With PBEsol on r2SCAN+rVV10 geometries, we obtain for a free-standing HfO₂ slab (parent phase: polar orthorhombic Pca21, orientation: (010), cation layers: 6) (polar axis c, 2×1 cell, bare, doped with 1 Al for Hf and 1 interstitial H per 53 Å² cell, dopants in the second cation layer at the face with the higher vacuum level before doping) (remark: the same calculation in r2SCAN+rVV10 missed its lab check) an energy change on moving Al from the slab center to the given site (negative if downhill) of -0.870 eV per Al.